Calculated properties

| Compound | Symmetry | Method | Magnetic moment [μB/atom] |
|---|---|---|---|
| Ag₂Be₂SnS₅ | P2₁ | r²SCAN+rVV10 | 0.00 |
| ReBr₂Cl₂ | Fdd2 | r²SCAN+rVV10 | 0.00 |